DFT results

CaBi2F11 [Ibam]
functional: DFT-r2SCAN
first-neighbor distance r(Bi–F): 2.06 angstrom
first-neighbor distance r(Ca–F): 2.36 angstrom

FeSnWO6 [C2/c]
functional: r2SCAN+U
mean atoms-in-molecules (AIM) basin volume for Fe: 9.0 Å^3
mean atoms-in-molecules (AIM) basin volume for Sn: 9.9 Å^3
mean atoms-in-molecules (AIM) basin volume for W: 8.5 Å^3
mean atoms-in-molecules (AIM) basin volume for O: 12.3 Å^3

YAuTe2 [P-421m]
functional: DFT-HSE06
calculated band gap Eg: 0.85 eV

ZnGa2Sn [Cmcm]
functional: DFT-r2SCAN
atomic volume: 19.9 Å³ per atom

Hf2Ni3Zn [P4mm]
functional: DFT-r2SCAN
bulk elastic modulus: 158 GPa

Sc4AuCSb [Cmcm]
functional: DFT-r2SCAN
R at λ = 450 nm: 43 %
R at λ = 550 nm: 44 %
R at λ = 633 nm: 40 %
R at λ = 650 nm: 40 %

Ni2Pd5Au5 [C2/m]
functional: DFT-r2SCAN
Fermi-level density of states: 0.63 per eV per atom

Ba2YInS5 [Cmc21]
functional: r2SCAN+rVV10
number of 3p electrons per sulfur atom in filled states: 5.0
normalized first moment of the occupied S 3p projected density of states about the VBM: -1.48 eV

Ag2PbRuBr8 [P2/m]
functional: DFT-HSE06
calculated band gap Eg: 0.47 eV

V2CrCoIr2Al2 [P-4m2]
functional: DFT-r2SCAN
mean atoms-in-molecules (AIM) basin volume for V: 9.4 Å^3
mean atoms-in-molecules (AIM) basin volume for Cr: 12.1 Å^3
mean atoms-in-molecules (AIM) basin volume for Co: 13.5 Å^3
mean atoms-in-molecules (AIM) basin volume for Ir: 25.1 Å^3
mean atoms-in-molecules (AIM) basin volume for Al: 5.2 Å^3

KPbBrF2 [Cmcm]
functional: DFT-r2SCAN
convex hull distance ΔE_hull: 0.0 meV per atom
energy of cohesion: 3.70 eV per atom
crystal density: 5.34 g/cm^3
ΔEf with SOC: -2.281 eV per atom

Zr4GaC2Bi [P-6m2]
functional: DFT-r2SCAN
spectral extent of optical hyperbolicity: 0.00 eV
average interband dielectric loss factor ε″ over the 800–2500 nm band: 36

MgPdTeO6 [P-31c]
functional: DFT-r2SCAN
mean Bader effective charge QB of Mg: 1.79 e
mean Bader effective charge QB of Pd: 1.53 e
mean Bader effective charge QB of Te: 3.41 e
mean Bader effective charge QB of O: -1.12 e

AgPtTe4 [C2/m]
functional: r2SCAN+rVV10
optical dielectric constant (real part, 633 nm): -17
imaginary part of the dielectric function at 633 nm: 23

V4CrRu3 [Pmmm]
functional: DFT-r2SCAN
optical dielectric constant (real part, 633 nm): 17
imaginary part of the dielectric function at 633 nm: 36

TlF [Pbcm]
functional: r2SCAN+rVV10
average electron effective mass: 0.37 m₀